Calculated properties

CuHfPtSi₂ (I4̄m2) by DFT (PBEsol) => density of states within about 0.2 eV of the Fermi level 0.245 states/eV per atom, shear modulus (Hill average) 69.26 GPa, Young's modulus (Hill average) 184.7 GPa, elastic constant C11 235.6 GPa, elastic constant C12 146.1 GPa, elastic constant C13 152.0 GPa
Ag₂O₇Sb₂ (C2/m) by DFT (r2SCAN) => lowest optical phonon at the zone centre (negative if imaginary) 66.10 cm⁻¹